DFT results

Crystal; Symmetry; Functional; Remark; Formation energy per atom [eV atom⁻¹]; measured
BaRh2B2; I4/mmm; MS-PBEl; -; -0.47; -
KNa5As2; Immm; DFT (LDA); -; -0.42; -
Cs2PdF3Br; Amm2; hybrid DFT (HSE06); -; -2.10; -
InGa3NSb3; P3m1; rSCAN; doubtful: it includes the strain energy of another functional's geometry; 0.11; -
MgZn3Po4; P-43m; r²SCAN+SOC; -; -0.30; -
K2Au2SeS5; C2; DFT (LDA); doubtful: it includes the strain energy of another functional's geometry; -0.44; -
Mn2V2O7; C2/c; DFT (PBEsol); -; -2.08; -
Co4CuAl5; P4/mmm; PET-OMat-S (machine-learned potential); -; -0.53; -
Mg4InSe5; I4/mmm; DFT (r2SCAN); -; -1.25; -
Ge4SSe2Te; P4/mmm; WC; doubtful: it includes the strain energy of another functional's geometry; -0.19; -
BaPdSn2; Cmcm; PET-MAD-S 1.6 (machine-learned potential); -; -0.76; -
HfZrGeSe6; P3m1; DFT (LDA); doubtful: it includes the strain energy of another functional's geometry; -0.70; -
BiInSe2Te; R-3m; PET-OMat-S+D3(BJ) (machine-learned potential); -; -0.35; -
ZrRuSi; P4/nmm; DFT (PBEsol); -; -0.83; -
Pb4HgSeTe4; I4/mmm; SevenNet-l3i5 (machine-learned potential); -; -0.35; -
LaNi4Ga2Al; R-3m; DFT (r2SCAN); -; -0.50; -
C7H4I2O; P21; rVV10; -; -0.15; -
Zr5Al2C2N; R-3m; PET-OMat-S (machine-learned potential); -; -0.93; -
VMoPt8; P4/m; DFT (r2SCAN); -; -0.33; -
CrP2Se6; R3; PET-OMat-S (machine-learned potential); doubtful: it includes the strain energy of another functional's geometry; -0.18; -
CdGeAs2; P-4m2; DFT (r2SCAN); -; -0.08; CdGeAs2 (I-42d): formation enthalpy -64.8 kJ/mol
Sr2RuRhO6; R-3; mBEEF; doubtful: it includes the strain energy of another functional's geometry; -2.00; -
KAuS2O8; P-1; DFT (LDA); doubtful: it includes the strain energy of another functional's geometry; -1.46; -
Bi9Se4S2; P-1; PET-OMAD-S (machine-learned potential); -; -0.23; -
Mo2Ag2CuAl3; P4mm; BEEF-vdW; -; 0.12; -
Sr2YScAu4Zn4; C2/m; hybrid DFT (HSE06); -; -0.61; -
NiMnO2F2; Cmmm; DFT (r2SCAN); "not the ground state; doubtful: it includes the strain energy of another functional's geometry"; -1.92; -
Y2Os2CGe2; C2/m; MACE-MPA-0 (machine-learned potential); -; -0.62; -
Hf3W2C2N3; R3m; optB88-vdW; doubtful: it includes the strain energy of another functional's geometry; -0.97; -
MgZnIn4O8; Amm2; DFT (r2SCAN); -; -1.86; -
K2O; Pnma; DFT (PBEsol); -; -1.05; K2O (Fm-3m): formation enthalpy -86 kcal/mol (298 K)
CaCu; P6_3/mmc; DFT (r2SCAN); -; -0.10; -